Relaxed structures from a DFT study of interstitial O near the interface of nitrided SiO2 on Si(110)

They can include metastable forms and reference structures, such as a clean host or a free molecule. Learned potentials proposed many of the starting structures, and made any amorphous part.

A periodic cell (H4N8O69Si155), relaxed in r2SCAN:
236
Lattice="10.8886 0 0 0 11.5491 0 -0.726 -0.4287 31.4864" pbc="T T T"
Si 1.348 7.772 0.493
Si 2.576 5.649 0.659
Si 7.787 1.775 0.842
Si 7.993 5.514 0.929
Si 6.707 7.495 0.905
Si 2.84 9.528 0.855
Si 1.285 11.348 0.948
Si 6.573 11.345 0.901
Si 7.989 9.458 1.008
Si 2.389 1.89 1.056
Si 6.539 3.697 1.139
Si 1.122 3.863 1.069
Si 10.802 7.616 2.509
Si 9.367 1.779 2.666
Si 3.876 5.705 2.699
Si 9.384 5.714 2.803
Si 5.338 7.54 2.829
Si 5.262 11.433 2.85
Si 10.769 11.414 2.847
Si 3.825 1.771 2.932
Si 10.644 3.754 2.908
Si 4.004 9.482 2.86
Si 9.392 9.498 2.877
Si 5.143 3.731 2.956
Si 1.19 7.59 4.502
Si 8.031 1.806 4.641
Si 2.529 5.664 4.637
Si 6.662 3.732 4.747
Si 8.016 5.68 4.746
Si 2.553 9.497 4.705
Si 6.676 11.447 4.729
Si 1.177 3.727 4.773
Si 6.657 7.579 4.766
Si 8.017 9.498 4.793
Si 1.181 11.42 4.798
Si 2.52 1.793 4.854
Si -0.144 7.587 6.424
Si 9.34 1.811 6.626
Si 3.948 5.632 6.552
Si 3.954 9.53 6.609
Si 3.912 1.808 6.737
Si 5.307 3.717 6.664
Si 10.703 3.736 6.684
Si 9.372 5.675 6.679
Si 5.275 7.58 6.659
Si 9.363 9.486 6.721
Si 5.303 11.449 6.654
Si 10.691 11.424 6.697
Si 1.373 7.582 8.207
Si 2.609 5.618 8.476
Si 2.603 9.549 8.516
Si 2.513 1.806 8.65
Si 7.97 1.806 8.57
Si 1.165 3.749 8.6
Si 6.626 3.748 8.606
Si 7.994 5.677 8.624
Si 6.603 7.578 8.609
Si 1.158 11.415 8.616
Si 6.616 11.418 8.62
Si 7.98 9.488 8.652
O 0.255 7.569 9.377
Si -0.216 -0.136 10.55
Si 9.328 1.804 10.504
Si -0.211 3.746 10.527
Si 5.227 3.738 10.514
Si 3.86 5.665 10.479
Si 5.225 7.583 10.518
Si 3.858 9.498 10.514
Si 5.225 -0.127 10.557
Si 3.871 1.804 10.569
Si 9.212 5.601 10.655
Si 9.208 9.563 10.672
Si 10.429 7.584 10.829
Si 7.934 1.796 12.427
Si 1.138 3.721 12.445
Si 2.484 5.663 12.411
Si 1.136 -0.117 12.474
Si 6.531 -0.087 12.531
Si 2.508 1.794 12.505
Si 6.535 3.691 12.462
Si 7.848 5.628 12.546
Si 6.548 7.591 12.464
Si 2.494 9.51 12.452
Si 1.12 7.587 12.55
Si 7.864 9.544 12.576
Si -0.301 3.718 14.306
Si 3.873 5.655 14.314
Si -0.242 -0.119 14.386
Si 9.257 1.777 14.367
Si 5.163 3.693 14.35
Si 9.268 5.656 14.431
Si 5.207 7.605 14.381
Si 3.869 9.543 14.374
Si 5.234 -0.105 14.507
Si 3.815 1.776 14.482
Si -0.255 7.588 14.462
Si 9.288 9.523 14.463
Si 1.063 3.739 16.174
Si 6.546 3.691 16.223
Si 2.456 5.621 16.169
Si 6.649 7.631 16.25
Si 2.358 1.814 16.347
Si 7.916 1.792 16.314
Si 7.874 5.637 16.34
Si 1.239 7.61 16.272
Si 2.507 9.572 16.28
Si 1.032 -0.136 16.36
Si 6.578 -0.163 16.498
Si 8.036 9.519 16.465
Si 3.893 5.642 17.982
Si 5.19 7.566 18.03
Si 5.193 3.718 18.109
Si -0.206 3.78 18.108
Si 9.385 5.708 18.121
Si 9.281 1.876 18.222
Si -0.034 7.504 18.187
Si -0.303 -0.066 18.345
Si 3.706 1.791 18.258
Si 3.762 9.386 18.264
Si 5.047 -0.091 18.363
Si 9.444 9.381 18.423
O 0.92 3.966 19.316
O 6.298 4.02 19.332
H 8.405 1.945 19.426
O 3.171 5.831 19.451
O 5.923 7.461 19.497
O 2.721 8.9 19.466
O 0.69 0.239 19.622
O 9.016 5.948 19.738
N 0.619 7.084 19.794
O 8.591 9.034 19.799
O 5.598 0.417 19.889
N 3.128 1.432 19.921
Si 1.63 1.052 20.649
Si 1.821 8.066 20.555
Si 10.248 6.338 20.765
Si 4.586 1.299 20.855
Si 1.019 3.91 20.941
Si 5.974 4.049 20.929
O 4.932 2.851 21.149
Si 3.415 5.681 21.05
Si 5.886 7.143 21.077
O 0.859 2.339 21.3
Si 8.516 8.46 21.321
N 5.159 5.554 21.35
O 1.074 9.24 21.397
O 2.482 4.419 21.463
N -0.257 4.874 21.606
O 7.392 7.325 21.561
O 7.317 3.576 21.722
N 2.791 7.161 21.714
O 9.809 7.568 21.739
O 1.988 0.112 21.899
O 5.106 8.313 21.894
O 8.281 9.762 22.224
O 4.641 0.654 22.328
O 8.216 0.909 22.341
Si 1.679 10.223 22.522
Si 7.785 2.431 22.803
Si 3.774 8.13 22.796
O 3.04 9.541 23.075
Si 9.992 4.495 23.174
Si 8.021 11.036 23.159
O 9.161 3.093 23.378
Si 5.489 0.768 23.702
O 6.456 2.116 23.741
O 8.972 5.651 23.657
O 0.617 10.433 23.684
O 6.51 11.053 23.755
O 0.472 4.462 24.055
O 4.209 7.564 24.254
O 9.027 10.886 24.407
O 6.745 6.861 24.501
O 4.393 0.691 24.9
Si -0.357 10.636 24.924
Si 8.15 6.176 24.953
Si 5.329 6.979 25.275
Si 0.928 5.193 25.415
O 0.789 6.829 25.363
O 4.838 5.51 25.681
O 9.044 7.323 25.657
O 0.058 0.414 25.756
O 2.398 4.646 25.823
H 7.863 5.068 25.872
O -0.206 9.317 25.858
Si -0.364 7.728 26.131
Si 4.133 -0.072 26.303
O 4.944 10.101 26.276
O -0.233 4.774 26.468
Si 3.839 4.675 26.601
O 5.554 7.731 26.705
O 2.603 11.085 26.714
O 4.643 3.274 26.808
Si -0.431 0.813 27.244
O 8.97 0.172 27.384
Si 5.62 9.181 27.409
O 4.753 0.797 27.509
O -0.44 2.395 27.483
O 7.139 9.696 27.618
O -0.251 7.44 27.721
Si -0.176 3.943 27.835
Si 4.865 2.291 28.081
O 3.598 5.315 28.075
Si 1.893 10.745 28.146
O 0.61 0.155 28.308
Si 8.205 10.664 28.339
O 1.496 9.196 28.381
O 1.284 4.166 28.47
O 4.812 9.221 28.841
O 9.62 4.551 28.859
Si 0.716 7.875 28.935
O 6.231 2.295 28.951
O 9.344 9.722 28.99
O 3.662 2.697 29.061
Si 2.342 5.217 29.104
O 1.792 6.719 29.224
O 2.964 11.053 29.339
O 7.449 -0.01 29.469
O 8.631 2.385 29.77
Si 7.279 1.53 29.956
Si 4.008 10.003 30.029
Si 9.154 3.84 30.233
H 2.764 0.978 30.517
N -0.092 8.022 30.461
Si 9.69 9.341 30.518
Si 3.47 3.107 30.612
N 2.677 4.649 30.687
O 8.095 4.79 31
O 3.139 9.042 31.014
O 4.99 10.879 30.963
N 2.678 1.734 31.191
O -0.469 3.524 31.161
H 5.105 7.101 31.185
O 8.303 8.94 31.222
O -0.536 10.659 31.209
O 4.922 3.366 31.253

A periodic cell (H4N8O69Si155), relaxed in r2SCAN:
236
Lattice="10.8886 0 0 0 11.5491 0 -0.726 -0.4287 31.4864" pbc="T T T"
Si 1.296 7.77 0.507
Si 2.523 5.648 0.638
Si 7.725 1.771 0.848
Si 7.928 5.517 0.91
Si 6.642 7.498 0.905
Si 2.778 9.531 0.862
Si 6.511 11.341 0.902
Si 2.309 1.892 1.044
Si 7.93 9.455 0.995
Si 1.215 11.346 0.957
Si 6.477 3.696 1.139
Si 1.053 3.872 1.055
Si 3.817 5.716 2.644
Si 10.737 7.623 2.56
Si 9.286 1.774 2.677
Si 9.312 5.717 2.793
Si 5.275 7.546 2.832
Si 5.178 11.432 2.84
Si 3.753 1.778 2.915
Si 10.562 3.749 2.887
Si 3.927 9.476 2.874
Si 9.318 9.501 2.87
Si 10.699 11.414 2.858
Si 5.075 3.738 2.957
Si 2.432 5.67 4.53
Si 7.932 1.799 4.647
Si 1.095 7.599 4.598
Si 1.108 3.721 4.739
Si 7.935 5.683 4.727
Si 2.485 9.49 4.734
Si 6.573 11.441 4.725
Si 2.462 1.795 4.845
Si 6.573 3.744 4.768
Si 6.576 7.582 4.784
Si 7.925 9.512 4.768
Si 1.124 11.42 4.802
Si 3.803 5.655 6.42
Si 10.601 7.614 6.548
Si 9.272 1.792 6.605
Si 10.613 3.715 6.635
Si 3.875 1.81 6.719
Si 5.207 3.756 6.69
Si 9.285 5.661 6.654
Si 5.185 7.563 6.681
Si 3.856 9.503 6.661
Si 9.262 9.528 6.689
Si 5.23 11.427 6.677
Si 10.656 11.427 6.712
Si 2.304 5.664 8.208
Si 1.083 3.694 8.533
Si 1.06 7.624 8.474
Si 1.171 -0.116 8.622
Si 2.526 1.823 8.643
Si 7.943 1.817 8.571
Si 6.58 3.753 8.62
Si 7.958 5.664 8.609
Si 6.566 7.564 8.622
Si 2.513 9.488 8.591
Si 7.935 9.493 8.633
Si 6.589 11.429 8.618
O 3.455 5.725 9.343
Si -0.19 -0.115 10.537
Si 9.338 1.81 10.502
Si -0.187 3.74 10.509
Si 9.334 5.663 10.534
Si -0.188 7.583 10.496
Si 3.885 9.489 10.534
Si 5.237 -0.122 10.559
Si 3.898 1.821 10.579
Si 5.351 3.682 10.629
Si 5.356 7.647 10.645
Si 9.333 9.508 10.552
Si 4.138 5.667 10.809
Si 1.188 3.727 12.431
Si 1.183 7.592 12.441
Si 1.178 -0.114 12.467
Si 6.621 -0.117 12.499
Si 2.551 1.796 12.509
Si 8.022 1.767 12.46
Si 6.707 3.693 12.507
Si 2.546 5.664 12.509
Si 8.004 5.67 12.486
Si 6.708 7.637 12.528
Si 2.547 9.518 12.466
Si 8.04 9.548 12.531
Si -0.231 3.717 14.303
Si -0.147 -0.113 14.41
Si 9.345 1.765 14.391
Si 5.265 3.708 14.355
Si 3.963 5.663 14.379
Si 9.359 5.668 14.41
Si -0.167 7.597 14.391
Si 5.297 7.617 14.402
Si 3.941 9.543 14.378
Si 5.324 -0.117 14.486
Si 3.91 1.78 14.457
Si 9.39 9.538 14.457
Si 1.145 3.735 16.165
Si 6.624 3.695 16.242
Si 2.525 5.626 16.206
Si 1.31 7.618 16.232
Si 2.457 1.82 16.336
Si 7.987 1.792 16.323
Si 7.95 5.645 16.316
Si 6.723 7.638 16.276
Si 2.588 9.572 16.286
Si 1.13 -0.128 16.369
Si 8.114 9.524 16.448
Si 6.649 -0.162 16.495
Si 3.956 5.645 18.006
Si 5.264 3.726 18.124
Si -0.131 3.78 18.098
Si 9.46 5.71 18.096
Si 5.254 7.57 18.05
Si 9.356 1.877 18.226
Si 0.034 7.509 18.161
Si -0.229 -0.065 18.341
Si 3.779 1.797 18.261
Si 3.831 9.39 18.272
Si 5.117 -0.089 18.368
Si 9.512 9.382 18.409
O 0.987 3.975 19.314
H 8.49 1.949 19.437
O 6.357 4.035 19.355
O 3.232 5.831 19.473
O 5.956 7.472 19.532
O 2.784 8.911 19.473
O 0.748 0.231 19.631
O 9.076 5.958 19.708
N 0.68 7.094 19.778
O 8.646 9.027 19.775
O 5.659 0.42 19.897
N 3.184 1.428 19.918
Si 1.874 8.077 20.553
Si 1.685 1.055 20.65
Si 10.301 6.345 20.744
Si 4.638 1.3 20.858
Si 1.065 3.916 20.941
Si 6.016 4.054 20.949
Si 3.461 5.686 21.072
Si 5.93 7.144 21.108
O 4.973 2.855 21.152
O 0.909 2.343 21.292
Si 8.563 8.459 21.301
N 5.203 5.556 21.379
O 1.123 9.249 21.396
O 2.521 4.428 21.481
N -0.223 4.876 21.589
O 7.446 7.321 21.562
O 7.351 3.577 21.747
N 2.835 7.172 21.72
O 9.861 7.574 21.719
O 2.034 0.121 21.909
O 5.16 8.307 21.942
O 8.309 9.766 22.192
O 4.681 0.655 22.329
O 8.242 0.905 22.345
Si 1.72 10.231 22.527
Si 7.818 2.425 22.819
Si 3.808 8.133 22.816
O 3.08 9.549 23.086
Si 8.044 11.024 23.146
Si 10.012 4.5 23.156
O 9.199 3.088 23.379
O 8.979 5.648 23.635
Si 5.518 0.756 23.711
O 0.655 10.44 23.689
O 6.49 2.102 23.761
O 6.536 11.038 23.752
O 0.491 4.479 24.038
O 4.212 7.555 24.277
O 9.048 10.857 24.391
O 6.743 6.842 24.507
O 4.412 0.671 24.9
Si 8.162 6.17 24.937
Si -0.337 10.63 24.917
Si 5.332 6.962 25.292
Si 0.925 5.191 25.413
O 0.799 6.827 25.38
O 9.052 7.328 25.627
O 4.834 5.495 25.698
O 0.041 0.417 25.752
O 2.388 4.633 25.827
H 7.89 5.06 25.858
O -0.187 9.315 25.857
Si -0.364 7.727 26.129
Si 4.115 -0.087 26.3
O 4.904 10.073 26.285
O -0.26 4.764 26.439
Si 3.824 4.664 26.61
O 5.555 7.713 26.722
O 2.577 11.085 26.705
O 4.621 3.261 26.818
Si -0.462 0.812 27.237
O 8.941 0.165 27.375
Si 5.589 9.166 27.423
O 4.733 0.781 27.509
O -0.483 2.393 27.476
O 7.101 9.701 27.628
O -0.283 7.437 27.721
Si -0.225 3.946 27.815
Si 4.829 2.274 28.088
O 3.565 5.306 28.08
Si 1.861 10.743 28.135
O 0.581 0.158 28.3
Si 8.176 10.665 28.339
O 1.455 9.198 28.386
O 1.23 4.179 28.456
O 9.555 4.551 28.826
Si 0.676 7.876 28.941
O 4.773 9.204 28.852
O 6.187 2.287 28.97
O 9.312 9.717 28.986
O 3.611 2.675 29.054
Si 2.297 5.218 29.095
O 1.76 6.724 29.224
O 2.931 11.05 29.328
O 7.428 -0.01 29.474
O 8.588 2.388 29.781
Si 7.242 1.525 29.968
Si 3.964 9.998 30.031
Si 9.097 3.857 30.212
H 2.684 0.965 30.505
N -0.14 8.015 30.467
Si 9.637 9.331 30.518
Si 3.402 3.091 30.602
N 2.618 4.637 30.672
O 8.029 4.8 30.978
O 3.086 9.054 31.026
O 4.945 10.882 30.956
O -0.515 3.572 31.137
N 2.594 1.725 31.174
H 5.027 7.104 31.193
O 8.242 8.928 31.206
O -0.604 10.65 31.219
O 4.847 3.343 31.261

A periodic cell (H4N8O69Si155, charge +1, net moment 1 μB), relaxed in r2SCAN:
236
Lattice="10.8886 0 0 0 11.5491 0 -0.726 -0.4287 31.4864" pbc="T T T"
Si 1.35 7.771 0.482
Si 2.579 5.647 0.65
Si 7.791 1.773 0.836
Si 2.842 9.527 0.848
Si 7.991 5.511 0.92
Si 6.705 7.493 0.898
Si 1.282 11.345 0.942
Si 6.573 11.346 0.894
Si 2.386 1.887 1.049
Si 7.988 9.454 1.001
Si 6.54 3.694 1.135
Si 1.12 3.865 1.062
Si 10.804 7.614 2.499
Si 9.365 1.778 2.66
Si 3.877 5.703 2.692
Si 9.383 5.714 2.794
Si 5.339 7.536 2.823
Si 5.263 11.43 2.845
Si 10.769 11.41 2.844
Si 3.823 1.771 2.926
Si 10.644 3.75 2.902
Si 4.003 9.482 2.856
Si 9.391 9.496 2.872
Si 5.145 3.727 2.954
Si 1.188 7.59 4.494
Si 8.033 1.801 4.637
Si 2.531 5.661 4.629
Si 6.661 3.73 4.743
Si 8.017 5.675 4.737
Si 2.554 9.493 4.699
Si 6.674 11.447 4.725
Si 2.521 1.789 4.849
Si 1.176 3.728 4.767
Si 6.657 7.579 4.76
Si 8.019 9.495 4.787
Si 1.18 11.419 4.794
Si -0.144 7.582 6.416
Si 3.946 5.631 6.547
Si 9.339 1.81 6.623
Si 3.952 9.529 6.606
Si 3.91 1.808 6.733
Si 5.308 3.713 6.66
Si 10.704 3.732 6.679
Si 9.369 5.676 6.673
Si 5.277 7.575 6.653
Si 9.362 9.487 6.718
Si 5.304 11.444 6.651
Si 10.693 11.419 6.694
Si 1.367 7.582 8.205
Si 2.609 5.615 8.47
Si 2.603 9.542 8.513
Si 2.513 1.801 8.646
Si 7.971 1.801 8.567
Si 6.623 3.748 8.602
Si 1.162 3.752 8.596
Si 7.994 5.673 8.62
Si 6.6 7.58 8.606
Si 7.981 9.483 8.649
Si 1.155 11.416 8.616
Si 6.612 11.42 8.619
O 0.246 7.571 9.372
Si -0.217 -0.139 10.55
Si 9.324 1.807 10.504
Si -0.212 3.744 10.523
Si 5.227 3.734 10.512
Si 3.856 5.667 10.476
Si 5.226 7.578 10.517
Si 3.854 9.5 10.515
Si 5.225 -0.13 10.557
Si 3.867 1.807 10.569
Si 9.206 5.604 10.655
Si 9.203 9.566 10.674
Si 10.425 7.583 10.826
Si 7.932 1.794 12.428
Si 1.132 3.726 12.444
Si 2.484 5.66 12.41
Si 1.131 -0.114 12.476
Si 6.526 -0.083 12.534
Si 2.506 1.792 12.506
Si 6.529 3.694 12.463
Si 7.847 5.623 12.547
Si 1.116 7.59 12.549
Si 6.544 7.594 12.466
Si 2.493 9.508 12.452
Si 7.862 9.542 12.578
Si -0.301 3.715 14.308
Si 3.868 5.658 14.317
Si -0.244 -0.121 14.389
Si 9.252 1.781 14.37
Si 5.16 3.691 14.354
Si 9.263 5.659 14.437
Si 5.205 7.603 14.384
Si 3.865 9.546 14.376
Si 5.231 -0.105 14.509
Si 3.807 1.78 14.485
Si -0.254 7.585 14.463
Si 9.283 9.526 14.467
Si 1.057 3.741 16.179
Si 6.542 3.693 16.226
Si 2.454 5.617 16.173
Si 7.917 1.791 16.32
Si 7.872 5.635 16.344
Si 1.235 7.613 16.276
Si 6.644 7.636 16.254
Si 2.506 9.57 16.281
Si 1.024 -0.134 16.365
Si 2.357 1.809 16.354
Si 6.571 -0.157 16.5
Si 8.036 9.518 16.47
Si 3.886 5.645 17.989
Si 5.191 7.568 18.038
Si 5.199 3.72 18.117
Si -0.207 3.777 18.117
Si 9.38 5.71 18.128
Si 9.275 1.877 18.232
Si -0.032 7.5 18.195
Si 3.697 1.801 18.268
Si 3.753 9.39 18.27
Si -0.304 -0.068 18.353
Si 5.049 -0.09 18.371
Si 9.438 9.38 18.431
O 0.918 3.971 19.32
O 6.301 4.032 19.334
H 8.397 1.94 19.434
O 3.168 5.825 19.456
O 5.917 7.471 19.504
O 2.719 8.893 19.464
O 0.693 0.24 19.622
O 9.015 5.945 19.741
N 0.617 7.085 19.798
O 8.589 9.027 19.8
O 5.599 0.426 19.885
N 3.128 1.429 19.922
Si 1.819 8.066 20.563
Si 1.629 1.051 20.655
Si 10.245 6.337 20.774
Si 4.587 1.303 20.861
Si 1.017 3.912 20.949
Si 5.976 4.053 20.936
O 4.927 2.858 21.138
Si 3.414 5.681 21.059
Si 5.882 7.147 21.087
O 0.857 2.339 21.297
Si 8.514 8.461 21.33
N 5.158 5.557 21.352
O 1.074 9.245 21.396
O 2.481 4.417 21.467
N -0.261 4.874 21.608
O 7.391 7.323 21.561
O 7.316 3.573 21.723
N 2.79 7.162 21.717
O 9.808 7.57 21.742
O 1.993 0.111 21.9
O 5.102 8.317 21.899
O 8.277 9.767 22.222
O 4.644 0.657 22.328
O 8.216 0.909 22.346
Si 1.675 10.224 22.528
Si 7.785 2.431 22.81
Si 3.771 8.131 22.806
O 3.034 9.54 23.082
Si 9.991 4.496 23.182
Si 8.019 11.036 23.166
O 9.161 3.093 23.381
Si 5.488 0.769 23.709
O 6.453 2.118 23.744
O 8.972 5.652 23.659
O 0.607 10.439 23.68
O 6.506 11.053 23.757
O 0.476 4.462 24.052
O 4.208 7.56 24.258
O 9.021 10.88 24.413
O 6.746 6.865 24.5
O 4.388 0.692 24.9
Si -0.36 10.636 24.927
Si 8.151 6.181 24.957
Si 5.331 6.976 25.278
Si 0.933 5.194 25.412
O 0.792 6.83 25.357
O 4.844 5.506 25.679
O 9.048 7.328 25.655
O 0.054 0.416 25.756
O 2.401 4.646 25.821
H 7.863 5.074 25.877
O -0.198 9.318 25.86
Si -0.358 7.728 26.128
Si 4.129 -0.074 26.302
O 4.937 10.098 26.273
O -0.231 4.776 26.462
Si 3.842 4.673 26.598
O 5.554 7.729 26.708
O 2.599 11.087 26.713
O 4.643 3.271 26.805
Si -0.433 0.816 27.245
O 8.967 0.176 27.385
Si 5.617 9.181 27.405
O 4.754 0.792 27.509
O -0.441 2.398 27.484
O 7.135 9.699 27.614
O -0.243 7.434 27.717
Si -0.176 3.946 27.83
Si 4.865 2.288 28.076
O 3.6 5.315 28.072
Si 1.89 10.748 28.144
O 0.606 0.157 28.309
Si 8.203 10.664 28.334
O 1.496 9.199 28.384
O 1.281 4.171 28.47
O 4.812 9.224 28.84
O 9.618 4.555 28.854
Si 0.721 7.874 28.93
O 6.229 2.294 28.951
O 9.341 9.718 28.985
O 3.66 2.694 29.057
Si 2.345 5.219 29.099
O 1.8 6.722 29.231
O 2.96 11.056 29.339
O 7.451 -0.014 29.472
O 8.632 2.385 29.77
Si 7.281 1.529 29.947
Si 4.008 10.007 30.024
Si 9.152 3.843 30.224
H 2.751 0.978 30.506
N -0.091 8.02 30.457
Si 9.688 9.337 30.511
Si 3.468 3.103 30.606
N 2.679 4.647 30.684
O 8.091 4.791 30.993
O 3.143 9.045 31.015
O 4.988 10.883 30.962
N 2.673 1.731 31.186
O -0.474 3.532 31.161
H 5.097 7.094 31.182
O 8.305 8.933 31.221
O -0.539 10.654 31.209
O 4.917 3.358 31.255

A periodic cell (H4N8O69Si155), relaxed in r2SCAN:
236
Lattice="10.8886 0 0 0 11.5491 0 -0.726 -0.4287 31.4864" pbc="T T T"
Si 1.347 7.777 0.52
Si 2.567 5.653 0.648
Si 7.776 1.779 0.843
Si 7.996 5.523 0.925
Si 6.708 7.502 0.892
Si 2.836 9.534 0.865
Si 6.564 11.348 0.906
Si 1.284 11.355 0.95
Si 7.986 9.465 1.007
Si 2.39 1.895 1.054
Si 6.536 3.71 1.133
Si 1.116 3.864 1.069
Si 10.807 7.624 2.584
Si 9.354 1.779 2.668
Si 3.869 5.718 2.666
Si 9.385 5.719 2.802
Si 5.337 7.546 2.812
Si 10.768 11.421 2.847
Si 3.826 1.778 2.927
Si 5.136 3.743 2.946
Si 10.636 3.752 2.91
Si 3.995 9.479 2.874
Si 9.39 9.507 2.873
Si 5.252 11.432 2.856
Si 8.018 1.805 4.645
Si 2.514 5.674 4.583
Si 1.168 7.596 4.629
Si 6.654 3.741 4.737
Si 8.012 5.686 4.732
Si 6.656 7.589 4.748
Si 2.55 9.492 4.729
Si 6.657 11.441 4.741
Si 2.526 1.799 4.847
Si 1.179 3.729 4.769
Si 8.015 9.508 4.777
Si 1.196 11.423 4.789
Si 3.93 5.659 6.458
Si 9.366 1.804 6.606
Si 5.274 7.59 6.637
Si 10.72 7.589 6.614
Si 3.926 1.81 6.723
Si 5.296 3.734 6.65
Si 10.721 3.736 6.693
Si 9.367 5.662 6.662
Si 3.907 9.508 6.659
Si 9.362 9.514 6.698
Si 5.282 11.429 6.674
Si 10.719 11.428 6.686
Si 2.59 5.659 8.351
Si 8.011 1.787 8.546
Si 6.662 7.599 8.549
Si 1.179 -0.114 8.615
Si 2.548 1.81 8.636
Si 1.212 3.749 8.602
Si 6.678 3.717 8.551
Si 8.009 5.664 8.59
Si 1.203 7.568 8.555
Si 2.536 9.509 8.58
Si 8.003 9.521 8.613
Si 6.615 11.429 8.623
Si 4.077 5.654 10.145
Si -0.191 -0.119 10.536
Si 9.35 1.815 10.498
Si -0.166 3.747 10.532
Si 5.323 3.699 10.451
Si 9.342 5.66 10.541
Si -0.167 7.571 10.526
Si 5.309 7.618 10.454
Si 3.869 9.489 10.519
Si 5.224 -0.123 10.56
Si 3.884 1.824 10.569
Si 9.343 9.496 10.556
O 2.875 5.632 11.232
Si 7.948 1.795 12.417
Si 6.601 3.73 12.418
Si 6.59 7.586 12.429
Si 1.158 -0.12 12.466
Si 6.587 -0.122 12.489
Si 2.513 1.808 12.513
Si 7.951 5.666 12.46
Si 2.51 9.496 12.465
Si 7.957 9.506 12.49
Si 1.039 3.663 12.558
Si 1.04 7.644 12.567
Si 2.251 5.658 12.728
Si 5.2 3.708 14.316
Si -0.233 -0.12 14.382
Si 9.213 1.736 14.398
Si 10.503 3.673 14.381
Si 3.894 5.658 14.384
Si 9.26 5.664 14.424
Si 5.233 7.606 14.357
Si 3.889 9.539 14.373
Si 5.275 -0.122 14.478
Si 3.86 1.775 14.457
Si -0.311 7.629 14.47
Si 9.259 9.551 14.465
Si 1.064 3.723 16.182
Si 6.545 3.69 16.219
Si 2.438 5.62 16.204
Si 1.232 7.619 16.248
Si 6.645 7.635 16.247
Si 2.386 1.812 16.328
Si 7.888 1.772 16.34
Si 7.866 5.641 16.331
Si 2.52 9.569 16.276
Si 1.049 -0.134 16.351
Si 6.551 -0.171 16.515
Si 8.018 9.532 16.467
Si 3.877 5.642 18
Si 5.18 7.566 18.026
Si 5.184 3.721 18.105
Si -0.2 3.772 18.114
Si 9.391 5.705 18.106
Si 9.281 1.87 18.226
Si -0.034 7.506 18.175
Si -0.294 -0.065 18.336
Si 3.7 1.794 18.262
Si 3.756 9.385 18.271
Si 5.027 -0.095 18.373
Si 9.445 9.384 18.413
O 0.92 3.967 19.326
O 6.29 4.025 19.328
H 8.421 1.932 19.442
O 3.168 5.829 19.473
O 5.919 7.452 19.492
O 2.715 8.897 19.47
O 0.686 0.241 19.623
O 9.015 5.946 19.723
N 0.617 7.085 19.786
O 8.591 9.04 19.788
O 5.584 0.412 19.896
N 3.117 1.44 19.926
Si 1.815 8.063 20.557
Si 1.62 1.055 20.653
Si 10.242 6.339 20.754
Si 4.576 1.303 20.859
Si 5.971 4.05 20.927
Si 1.014 3.912 20.951
O 4.928 2.854 21.147
Si 3.411 5.679 21.069
Si 5.881 7.143 21.074
O 0.848 2.34 21.307
Si 8.513 8.465 21.311
N 5.158 5.555 21.358
O 1.068 9.239 21.398
O 2.476 4.418 21.481
N -0.266 4.879 21.604
O 7.388 7.331 21.552
O 7.314 3.575 21.717
N 2.783 7.161 21.723
O 9.804 7.57 21.727
O 1.974 0.114 21.904
O 5.099 8.313 21.889
O 8.279 9.768 22.214
O 4.628 0.661 22.332
O 8.217 0.913 22.344
Si 1.672 10.222 22.523
Si 7.781 2.434 22.803
Si 3.77 8.135 22.797
O 3.039 9.548 23.071
Si 9.983 4.505 23.172
Si 8.018 11.037 23.155
O 9.153 3.103 23.381
Si 5.483 0.769 23.703
O 6.45 2.117 23.74
O 8.965 5.662 23.656
O 0.613 10.42 23.69
O 6.505 11.054 23.747
O 0.465 4.473 24.051
O 4.207 7.575 24.256
O 9.021 10.879 24.405
O 6.74 6.869 24.505
O 4.39 0.687 24.903
Si -0.364 10.63 24.926
Si 8.143 6.179 24.955
Si 5.323 6.983 25.277
Si 0.921 5.196 25.415
O 0.783 6.832 25.377
O 4.829 5.513 25.675
O 9.037 7.319 25.668
O 0.051 0.411 25.754
O 2.391 4.645 25.819
H 7.853 5.065 25.865
O -0.217 9.316 25.869
Si -0.373 7.727 26.145
Si 4.128 -0.076 26.306
O 4.951 10.104 26.284
O -0.243 4.77 26.462
Si 3.832 4.677 26.597
O 5.546 7.729 26.711
O 2.601 11.07 26.716
O 4.639 3.278 26.806
Si -0.436 0.81 27.242
O 8.965 0.166 27.383
Si 5.617 9.178 27.417
O 4.739 0.8 27.511
O -0.449 2.391 27.481
O 7.139 9.685 27.631
O -0.264 7.44 27.735
Si -0.184 3.94 27.83
Si 4.86 2.294 28.078
O 3.588 5.321 28.069
Si 1.887 10.74 28.15
O 0.607 0.155 28.305
Si 8.205 10.66 28.343
O 1.483 9.194 28.396
O 1.277 4.164 28.461
O 4.806 9.221 28.848
O 6.226 2.292 28.948
O 9.615 4.549 28.856
Si 0.703 7.873 28.95
O 9.35 9.723 28.994
O 3.657 2.704 29.058
Si 2.332 5.216 29.098
O 1.78 6.716 29.229
O 2.957 11.051 29.343
O 7.448 -0.012 29.471
O 8.623 2.385 29.772
Si 7.273 1.529 29.956
Si 4.003 10.003 30.036
Si 9.15 3.84 30.231
H 2.768 0.982 30.517
N -0.099 8.021 30.482
Si 9.689 9.347 30.525
Si 3.468 3.114 30.61
N 2.666 4.649 30.679
O 8.094 4.795 30.995
O 3.137 9.045 31.026
O 4.984 10.883 30.967
N 2.685 1.737 31.193
O 4.922 3.384 31.244
O -0.474 3.523 31.16
H 5.115 7.106 31.165
O 8.296 8.954 31.219
O -0.535 10.666 31.21
